Crystal, Space group, Case, Functional, Remark, Result
CuAg₂Sn, C2/m, -, rev-vdW-DF2, -, density of states within about 0.4 eV of the Fermi level 0.300 states/eV per atom
MgY2Al, Immm, -, AM05, -, density of states within about 0.4 eV of the Fermi level 0.639 states/eV per atom
Sr₂Ag₆Al₃Ga, P6̄m2, -, DFT-LDA, doubtful, density of states within about 0.4 eV of the Fermi level 0.438 states/eV per atom
CaPd₂GeAs, Fmm2, -, OFR2, -, density of states within about 0.4 eV of the Fermi level 0.467 states/eV per atom
SnGe, F4̄3m, -, r2SCAN+SOC, -, density of states within about 0.4 eV of the Fermi level 0.040 states/eV per atom
NbWRu₆Si₄, I4/mmm, at 2 GPa, optPBE-vdW, -, density of states within about 0.4 eV of the Fermi level 0.526 states/eV per atom
Lu₂HfIr₃Co₃In₃, Imm2, -, GGA-PBEsol, not the ground state, density of states within about 0.4 eV of the Fermi level 0.492 states/eV per atom; spin polarisation near the Fermi level 18.48 %; highest zone-centre vibration of the computed cell 195.3 cm⁻¹; largest spin moment on one atom 0.584 μB; energy of mixing from LuIrCoIn and HfIrCoIn in the F-43m structure -10.35 meV/atom
BaCaMo₄O₈, Amm2, +2.4% uniaxial strain along [001], DFT-LDA, -, density of states within about 0.4 eV of the Fermi level 0.325 states/eV per atom
Lu₁₀CuAu, I4/mmm, "+2.4% uniaxial strain along [001], other dimensions held", r²SCAN, -, "density of states within about 0.4 eV of the Fermi level 1.199 states/eV per atom; energy relative to the unstrained cell 4.324 meV/atom; uniaxial stress, positive in tension 2.018 GPa"
CoAlRuCu, I4/mmm, -, PBEsol+SOC, -, "density of states within about 0.4 eV of the Fermi level 0.969 states/eV per atom; largest spin moment on one atom 1.287 μB; largest orbital moment on one atom, in size 0.064 μB"
RuAl2, Pnma, -, GGA-PBEsol, -, density of states within about 0.4 eV of the Fermi level 0.385 states/eV per atom; shear modulus (Hill average) 88.12 GPa; Young's modulus (Hill average) 226.2 GPa; energy relative to the I4/mmm structure 64.18 meV/atom; Poisson's ratio (Hill average) 0.283; longitudinal speed of sound in a polycrystal 6.848 km/s
Ir₆Zn₃Al₂Ga, Immm, -, GGA-PBEsol, -, density of states within about 0.4 eV of the Fermi level 0.314 states/eV per atom; shear modulus (Hill average) 117.0 GPa; Young's modulus (Hill average) 302.8 GPa; highest zone-centre vibration of the computed cell 329.6 cm⁻¹; energy of mixing from Ir2ZnGa and Ir2ZnAl in the Fm-3m structure -1.824 meV/atom; Poisson's ratio (Hill average) 0.294